In diffusion by exchange with a vacancy in molybdenum hemicarbide (Mo2C) [Pbcn] (on the Mo site, paired with a V_Mo, axes a < c < b) was studied in optB86b-vdW on r²SCAN geometries (remark: not checked against measurements), where its binding energy of the solute–vacancy pair (positive values mean binding) equals 0.74 eV.
Cr diffusion by exchange with a vacancy in rhodium aluminide (RhAl) [Pm-3m] (replacing rhodium, with a rhodium-site vacancy as its partner) was studied in RPBE on r²SCAN geometries (remark: not checked against measurements), where its binding energy of the solute–vacancy pair (positive values mean binding) equals 0.10 eV.
Within optB86b-vdW on r²SCAN geometries, Mn diffusion by exchange with a vacancy in Mo3Al [Pm-3n] (replacing molybdenum, with a molybdenum-site vacancy as its partner) (remark: not checked against measurements) is found to have a binding energy of the solute–vacancy pair (positive values mean binding) of 0.02 eV.
Within RPBE on r²SCAN geometries, Co diffusion by exchange with a vacancy in titanium monosilicide (TiSi) [Pnma] (substituting for Si, with an Si vacancy partner, cell setting b < c < a) (remark: not checked against measurements) is found to have a binding energy of the solute–vacancy pair (positive values mean binding) of 0.27 eV.
Within PBEsol on r²SCAN geometries, Sc diffusion by exchange with a vacancy in dinickel silicide (Ni2Si) [Pnma] (replacing nickel, paired with a nickel vacancy, b the shortest and c the longest axis) (remark: not checked against measurements) is found to have a binding energy of the solute–vacancy pair (positive values mean binding) of 0.42 eV.
Pd diffusion by exchange with a vacancy in trimolybdenum silicide (Mo3Si) [Pm-3n] (replacing molybdenum, with a molybdenum-site vacancy as its partner) was studied in r2SCAN (remark: not checked against measurements), where its binding energy of the solute–vacancy pair (positive values mean binding) equals 1.15 eV.
Bi diffusion by exchange with a vacancy in niobium(IV) carbide (NbC) [Fm-3m] (replacing niobium, with a niobium-site vacancy as its partner) was studied in RPBE on r²SCAN geometries (remark: not checked against measurements; the ideal crystal is unstable in this method; the host rearranges differently round the pair and the lone vacancy), where its binding energy of the solute–vacancy pair (positive values mean binding) equals 0.45 eV.
Nb diffusion by exchange with a vacancy in vanadium aluminium carbide (V2AlC) [P6_3/mmc] (replacing aluminum, with an aluminum-site vacancy as its partner) was studied in PBEsol on r²SCAN geometries (remark: not checked against measurements), where its binding energy of the solute–vacancy pair (positive values mean binding) equals -0.01 eV.
Within r2SCAN, Ti diffusion by exchange with a vacancy in tantalum mononitride (TaN) [P-62m] (replacing tantalum, with a tantalum-site vacancy as its partner) (remark: not checked against measurements; may not be converged with the cell's size) is found to have a binding energy of the solute–vacancy pair (positive values mean binding) of -0.22 eV.
Sb diffusion by exchange with a vacancy in Ni2Al3 [P-3m1] (from substitutional Sb on the Ni sublattice plus an Ni vacancy, the most stable pair having Sb on an Al site) was studied in r2SCAN (remark: not checked against measurements; may not be converged with the cell's size; the host rearranges differently round the pair and the lone vacancy), where its binding energy of the solute–vacancy pair (positive values mean binding) equals 1.52 eV.
Within PBEsol on r²SCAN geometries, Cr migration by the vacancy mechanism in RuAl [Pm-3m] (on Al's site, paired with a vacancy of Al) (remark: not checked against measurements; the vacancy wasn't relaxed in its final electronic state; in the lowest pair an atom of Ru has filled the Al vacancy and left its own site empty) is found to have a binding energy of the solute–vacancy pair (positive values mean binding) of 0.02 eV.
Within r2SCAN, Zn diffusion by exchange with a vacancy in IrAl [Pm-3m] (replacing aluminum, with an aluminum-site vacancy as its partner) (remark: not checked against measurements; the ideal crystal is unstable in this method) is found to have a binding energy of the solute–vacancy pair (positive values mean binding) of -0.15 eV.